At the r²SCAN level, monoclinic MgWS4 [P2/c, #13] shows a shortest W–X distance (X in the first shell) of 2.229 angstrom and a longest W bond length in the first coordination shell of 2.571 angstrom.